Within r2SCAN meta-GGA, a V_N–2H complex near the interface of SiO2 on the polar Al0.25Ga0.75N faces (depth 1.3 Å in Al0.25Ga0.75N from interface 1 between metal-polar (0001) Al0.25Ga0.75N and SiO2) (remark: one site in one model; shallow levels aren't counted; the passivant doesn't stay bonded at the defect; the defect moves or rebonds away from this site; includes a wider rearrangement of the stack; its depth differs with its charge) is found to have a stable charge state at the VBM of Al0.25Ga0.75N of 3 e and a stable charge q at the Al0.25Ga0.75N conduction-band edge Fermi level position of -1 e. the Se-substituted N dangling bond (three Al back-bonds) near the Al2O3/Al0.25Ga0.75N(0001) interface (1.3 Å deep in Al0.25Ga0.75N, interface 2, N-face (000-1) Al0.25Ga0.75N/Al2O3) was studied in HSE06 hybrid DFT (remark: one site in one model; shallow levels aren't counted; the carrier is trapped on other atoms nearby), where its stable charge state at the VBM of Al0.25Ga0.75N equals 1 e and its stable charge q at the Al0.25Ga0.75N conduction-band edge Fermi level position equals 0.00 e.